With DFT (PBEsol), we obtain for Rb2PtGe2 in P-3m1 a volume of 41.0 Å³/atom.
Calculations on Zn₃STe₂ in #119 with HSE06@PBE yield a computed smallest direct gap of 1.968 eV.